* BeCe2As2Te (P-6m2): DFT-PBEsol enthalpy of formation -0.6 eV per atom
* SnS (F-43m, no. 216): DFT (LDA) energy difference ΔE with respect to the Pnma phase 405.1 meV per atom